Compound, System, Method, Remark, Result
Hf₀.₅Zr₀.₅O₂-on-SiO₂ dielectric stack on the (001) surface of silicon, "O vacancy (charge 0; 0.9 Å into the amorphous Hf0.5Zr0.5O2 from the SiO2/Hf0.5Zr0.5O2 interface nearest the channel's lower face; nearest its centre are Si at 1.4 Å, Zr at 2.2 Å and Zr at 2.2 Å) in a stack", PBEsol on HSE06 geometries, atoms' shifts narrowly missed their lab check; one small model of the interface, change in initial-state O 1s binding energy caused by the defect at one atom 2.8 Å from its centre -0.47 eV; change in initial-state O 1s binding energy caused by the defect at one atom 2.9 Å from its centre 0.08 eV; change in initial-state O 1s binding energy caused by the defect at one atom 3.2 Å from its centre 0.01 eV; change in initial-state O 1s binding energy caused by the defect at one atom 3.4 Å from its centre 0.02 eV; change in initial-state Hf 4f binding energy caused by the defect at one atom 3.6 Å from its centre -0.05 eV; change in initial-state O 1s binding energy caused by the defect at one atom 3.6 Å from its centre -0.09 eV
all-amorphous Al₂O₃-on-InGaZnO₄ stack, "O vacancy with added S (charge +4; 5.3 Å into the amorphous Al2O3 from the interface; nearest its centre are S at 0.0 Å, O at 1.6 Å and O at 1.6 Å) in a stack", PBEsol on HSE06 geometries, atoms' shifts narrowly missed their lab check; one small model of the interface; includes a wider rearrangement of the stack; atoms move off their sites, "defect-induced O 1s core-level binding energy shift (initial-state approximation, single atom at 1.6 Å from the defect centre, lower-valued of 2 groups there) 3.44 eV; change in O 1s binding energy on introducing the defect (initial-state model, single atom, higher in value of 2 kinds of site 1.6 Å from the defect centre) 3.82 eV; change in initial-state Al 2p binding energy caused by the defect at one atom 2.4 Å from its centre 0.83 eV; change in initial-state Al 2p binding energy caused by the defect at one atom 2.5 Å from its centre 1.88 eV; initial-state O 1s core-level shift (CLS) in binding energy due to the defect for a single atom at 2.7 Å from its centre (3rd highest in value of 3 inequivalent sites there) 0.90 eV; initial-state O 1s core-level shift (CLS) in binding energy due to the defect for a single atom at 2.7 Å from its centre (2nd highest in value of 3 inequivalent sites there) 1.22 eV"
o-Hf₀.₅Zr₀.₅O₂(100) on a-Al₂O₃, "O vacancy (charge +2; at the interface; nearest its centre are O at 1.2 Å, O at 2.2 Å and Hf at 2.2 Å) in a stack", PBEsol on HSE06 geometries, atoms' shifts narrowly missed their lab check; one small model of the interface; the alloy is an ordered stand-in, "change in initial-state O 1s binding energy caused by the defect at one atom 2.4 Å from its centre 0.72 eV; defect-induced O 1s core-level binding energy shift (initial-state approximation, single atom at 2.6 Å from the defect centre, lower-valued of 2 groups there) 0.48 eV; change in O 1s binding energy on introducing the defect (initial-state model, single atom, higher in value of 2 kinds of site 2.6 Å from the defect centre) 0.87 eV; change in initial-state Al 2p binding energy caused by the defect at one atom 2.7 Å from its centre 0.30 eV; defect-induced O 1s core-level binding energy shift (initial-state approximation, single atom at 2.7 Å from the defect centre, lower-valued of 2 groups there) 0.37 eV; change in O 1s binding energy on introducing the defect (initial-state model, single atom, higher in value of 2 kinds of site 2.7 Å from the defect centre) 0.64 eV"
Al₂O₃ film on the GaN(0001) substrate, "N vacancy with added 2 F (charge +1; 1.1 Å into the GaN from the interface at the Ga face (0001) of GaN; nearest its centre are F at 0.9 Å, F at 1.4 Å and Ga at 1.9 Å) in a stack", PBEsol on HSE06 geometries, atoms' shifts narrowly missed their lab check; one small model of the interface; the glass has partly ordered; includes a wider rearrangement of the stack, change in initial-state O 1s binding energy caused by the defect at one atom 4.0 Å from its centre 0.26 eV
all-amorphous HfO₂-on-In₂O₃ stack, "In vacancy with added 3 H (charge +6; 3.0 Å into the amorphous In2O3 from the interface; nearest its centre are H at 0.9 Å, O at 1.0 Å and O at 2.0 Å) in a stack", PBEsol on HSE06 geometries, atoms' shifts narrowly missed their lab check; one small model of the interface; includes a wider rearrangement of the stack; an unsure alignment, "initial-state O 1s core-level shift (CLS) in binding energy due to the defect for a single atom at 3.6 Å from its centre (3rd highest in value of 3 inequivalent sites there) 0.54 eV; initial-state O 1s core-level shift (CLS) in binding energy due to the defect for a single atom at 3.6 Å from its centre (2nd highest in value of 3 inequivalent sites there) 0.71 eV; initial-state ΔBE(O 1s) due to the defect (single atom, highest ΔBE of 3 site types 3.6 Å from defect center) 2.98 eV; change in initial-state O 1s binding energy caused by the defect at one atom 3.8 Å from its centre 1.23 eV; change in initial-state In 3d binding energy caused by the defect at one atom 4.5 Å from its centre 0.13 eV; defect-induced In 3d core-level binding energy shift (initial-state approximation, single atom at 5.2 Å from the defect centre, lower-valued of 2 groups there) 0.23 eV"
interface model of monoclinic HfO₂(001) on a-SiO₂, "O vacancy (charge -1; spin moment 1 μB; 0.6 Å into the amorphous SiO2 from the interface; nearest its centre are Si at 1.3 Å, Hf at 2.0 Å and O at 2.3 Å) in a stack", PBEsol on HSE06 geometries, atoms' shifts narrowly missed their lab check; one small model of the interface, "initial-state ΔBE(O 1s) due to the defect (single atom, highest ΔBE of 3 site types 2.7 Å from defect center) -0.26 eV; change in initial-state Si 2p binding energy caused by the defect at one atom 2.8 Å from its centre -0.40 eV; defect-induced O 1s core-level binding energy shift (initial-state approximation, single atom at 2.8 Å from the defect centre, lower-valued of 2 groups there) -0.68 eV; change in O 1s binding energy on introducing the defect (initial-state model, single atom, higher in value of 2 kinds of site 2.8 Å from the defect centre) -0.36 eV; change in initial-state O 1s binding energy caused by the defect at one atom 3.0 Å from its centre -0.20 eV; defect-induced O 1s core-level binding energy shift (initial-state approximation, single atom at 3.1 Å from the defect centre, lower-valued of 2 groups there) -0.38 eV"
amorphous Al2O3 between TiN(001) electrodes with 5.2 more O per nm², "interstitial O (1.7 Å into the amorphous Al2O3 from the electrode's outer plane; nearest its centre are O at 0.0 Å, Al at 1.7 Å and Ti at 1.7 Å) in a stack", PBEsol on r²SCAN geometries, "atoms' shifts narrowly missed their lab check; one small model of the interface; the stack has a lower, rebuilt form; includes a wider rearrangement of the stack; atoms move off their sites", "change in initial-state O 1s binding energy caused by the defect at one atom 3.2 Å from its centre -0.07 eV; initial-state Ti 2p core-level shift (CLS) in binding energy due to the defect for a single atom at 3.3 Å from its centre (3rd highest in value of 3 inequivalent sites there) -0.16 eV; initial-state Ti 2p core-level shift (CLS) in binding energy due to the defect for a single atom at 3.3 Å from its centre (2nd highest in value of 3 inequivalent sites there) 0.18 eV; initial-state ΔBE(Ti 2p) due to the defect (single atom, highest ΔBE of 3 site types 3.3 Å from defect center) 0.51 eV"
SiO2 on the polar faces of 4H-SiC, "O vacancy with added 2 H (charge +2; 1.2 Å into the amorphous SiO2 from the interface at the Si face (0001) of 4H-SiC; nearest its centre are O at 1.2 Å, O at 2.1 Å and Si at 2.2 Å) in a stack", PBEsol on HSE06 geometries, atoms' shifts narrowly missed their lab check; one small model of the interface; the passivant doesn't stay bonded at the defect, change in initial-state O 1s binding energy caused by the defect at one atom 1.2 Å from its centre 0.97 eV; change in initial-state O 1s binding energy caused by the defect at one atom 2.1 Å from its centre 2.98 eV; change in initial-state Si 2p binding energy caused by the defect at one atom 2.2 Å from its centre 1.57 eV; change in initial-state O 1s binding energy caused by the defect at one atom 2.2 Å from its centre 1.29 eV; change in initial-state Si 2p binding energy caused by the defect at one atom 2.6 Å from its centre 0.80 eV; change in initial-state Si 2p binding energy caused by the defect at one atom 2.8 Å from its centre 0.97 eV
all-amorphous SiO₂-on-InGaZnO₄ stack, "O vacancy with added S (charge 0; 0.7 Å into the amorphous InGaZnO4 from the interface; nearest its centre are S at 0.0 Å, Si at 2.1 Å and Ga at 2.3 Å) in a stack", PBEsol on HSE06 geometries, atoms' shifts narrowly missed their lab check; one small model of the interface, "change in O 1s binding energy on introducing the defect (initial-state model, single atom, higher in value of 2 kinds of site 3.1 Å from the defect centre) 0.07 eV; mean initial-state O 1s core-electron binding energy shift (ΔCEBE) induced by the defect on 2 atoms lying 3.2 Å from its centre 0.01 eV; change in initial-state Zn 2p binding energy caused by the defect at one atom 3.2 Å from its centre 0.08 eV; change in initial-state O 1s binding energy caused by the defect at one atom 3.5 Å from its centre -0.21 eV; change in initial-state Si 2p binding energy caused by the defect at one atom 3.5 Å from its centre 0.06 eV; change in initial-state Ga 2p binding energy caused by the defect at one atom 3.6 Å from its centre 0.02 eV"
all-amorphous Al₂O₃-on-InGa₃Zn₂O₈ stack, "O vacancy with added 2 H (charge +2; 0.1 Å into the amorphous Al2O3 from the interface; nearest its centre are H at 0.6 Å, H at 1.4 Å and Al at 1.8 Å) in a stack", PBEsol on HSE06 geometries, atoms' shifts narrowly missed their lab check; one small model of the interface; includes a wider rearrangement of the stack, "defect-induced O 1s core-level binding energy shift (initial-state approximation, single atom at 2.6 Å from the defect centre, lower-valued of 2 groups there) 0.77 eV; change in O 1s binding energy on introducing the defect (initial-state model, single atom, higher in value of 2 kinds of site 2.6 Å from the defect centre) 0.97 eV; change in initial-state O 1s binding energy caused by the defect at one atom 2.8 Å from its centre 0.66 eV; change in initial-state O 1s binding energy caused by the defect at one atom 2.9 Å from its centre -0.05 eV; change in initial-state Al 2p binding energy caused by the defect at one atom 3.1 Å from its centre 0.68 eV; change in initial-state O 1s binding energy caused by the defect at one atom 3.2 Å from its centre 0.85 eV"
SiO₂ film on Si₃N₄, "Si dangling bond (backed by two N and one O) with As in place of the Si (charge -2; at the interface; nearest its centre are As at 0.0 Å, N at 1.8 Å and O at 1.9 Å) in a stack", PBEsol on HSE06 geometries, atoms' shifts narrowly missed their lab check; one small model of the interface, "change in initial-state O 1s binding energy caused by the defect at one atom 3.1 Å from its centre -1.47 eV; change in initial-state Si 2p binding energy caused by the defect at one atom 3.1 Å from its centre -2.03 eV; change in initial-state O 1s binding energy caused by the defect at one atom 3.2 Å from its centre -1.04 eV; mean initial-state Si 2p core-electron binding energy shift (ΔCEBE) induced by the defect on 2 atoms lying 3.3 Å from its centre -1.40 eV; change in initial-state O 1s binding energy caused by the defect at one atom 3.4 Å from its centre -1.11 eV; defect-induced O 1s core-level binding energy shift (initial-state approximation, single atom at 3.6 Å from the defect centre, lower-valued of 2 groups there) -1.13 eV"
all-amorphous Al₂O₃-on-InGaZn₄O₇ stack, "O vacancy with added F (charge +1; 2.1 Å into the amorphous Al2O3 from the interface; nearest its centre are F at 0.0 Å, Al at 1.8 Å and Al at 2.3 Å) in a stack", PBEsol on HSE06 geometries, atoms' shifts narrowly missed their lab check; one small model of the interface, change in initial-state O 1s binding energy caused by the defect at one atom 3.1 Å from its centre 0.39 eV